Sn4Pd (Ccce, no. 68) was studied in r²SCAN, where its modulus of elasticity in shear equals 26 GPa and its elastic modulus equals 69 GPa.

Within GGA-PBE, copper(II) sulfide (CuS) (C2/c, no. 15) is found to have a total magnetic moment per atom of 0.0 Bohr magnetons per atom.

Within r²SCAN, Cr2AlAsO8 (Imm2, no. 44) is found to have a cell volume per atom of 9 Å3/atom.

FeTi4B6 (Cmmm, no. 65) (compare: mixture) was studied in BEEF-vdW against the same mixture, where its formation energy from competing phases (BEEF-vdW) equals 19 meV per atom.

Within r2SCAN+rVV10, indium(I) tetrafluoroborate (InBF4) (I41/amd, no. 141) is found to have a theoretical electronic band gap of 4.3 eV.

Within r2SCAN+U, Ba3La2Fe3O12 (P1) is found to have a heat of formation of -2.5 eV atom⁻¹.

Within GGA-PBE, cesium tetraiodomercurate (Cs2HgI4) (P21, no. 4) is found to have a theoretical density of 4.23 g/cm3, a decomposition energy ΔE_d (compound minus competing phases) of -9 meV per atom and a cohesive energy per atom of 2.05 eV atom⁻¹.

Within r2SCAN+rVV10, La2O2F (P4/nmm, no. 129) is found to have a total magnetic moment per atom of 0.0 Bohr magnetons per atom.

In experiments on SbTeI (Pnma), the density is 5.96 g/cm³ (298 K, X-ray). Within optB86b-vdW, antimony telluroiodide (SbTeI) (C2/m, no. 12) is found to have a theoretical density of 5.90 g/cm3 and a decomposition energy ΔE_d (compound minus competing phases) of 8 meV per atom.

Al3LuSe6 (C2/m, no. 12) was studied in r2SCAN+rVV10, where its heat of formation equals -1.2 eV atom⁻¹.

Within GGA-PBE, skutterudite rhodium triphosphide is found to have a total magnetic moment per atom of 0.0 Bohr magnetons per atom.

Within r²SCAN, Ni4Th3Sb4 (I-42m, no. 121) is found to have a theoretical density of 8.75 g/cm3, a decomposition energy ΔE_d (compound minus competing phases) of 231 meV per atom and a cohesive energy per atom of 4.91 eV atom⁻¹.